Q: What does r2SCAN+rVV10 give for C8H4ClN2OTl (P21/c)?
A: The volume per atom is 12.3 Å³/atom.

Task: estimate the r²SCAN result for InLaSr (P6₃/mmc).
Answer: N_4d(EF) of Sr in states/(eV·Sr atom) 0.088, N_5d(EF) of La in states/(eV·La atom) 0.17, N_4f(EF) of La in states/(eV·La atom) 0.015, N_5s(EF) of In in states/(eV·In atom) 0.003 and N_5p(EF) of In in states/(eV·In atom) 0.057

Task: estimate the r²SCAN result for Au₆Ba₂GeSb (C2/m).
Answer: EFG tensor eigenvalue Vzz for Ba 1.20 ×10²¹ V/m², electric field gradient asymmetry η at the barium nucleus 0.43, Ba quadrupolar coupling constant CQ (absolute value) 6.87 MHz, highest NQR transition frequency for Ba 3.54 MHz, EFG tensor eigenvalue Vzz for Ge 5.19 ×10²¹ V/m² and electric field gradient asymmetry η at the germanium nucleus 0.94

Q: What does r²SCAN give for CsHg (P-1)?
A: The resistivity–mean free path product along the worst axis is 55.0 ×10⁻¹⁶ Ω m².

Q: What does r²SCAN give for CoIn₅Sc (P4/mmm)?
A: The EFG tensor eigenvalue Vzz for Sc is -0.21 ×10²¹ V/m², the electric field gradient asymmetry η at the scandium nucleus is 0.00, the Sc quadrupolar coupling constant CQ (absolute value) is 1.10 MHz, the highest NQR transition frequency for Sc is 0.236 MHz, the EFG tensor eigenvalue Vzz for Co is 0.62 ×10²¹ V/m² and the electric field gradient asymmetry η at the cobalt nucleus is 0.00.

Task: estimate the r2SCAN+U result for Ba₃Cr₂NbO₉ (P-3m1).
Answer: volume per atom 12.7 Å³/atom

Task: estimate the r²SCAN result for InNi₂Sr (Pmma).
Answer: magnetic moment per atom 0.06 μ_B/atom

Q: What does r²SCAN give for Ga₂PdSc (Pnma)?
A: The shortest Pd–Ga distance is 2.53 Å and the shortest Sc–Ga distance is 2.87 Å.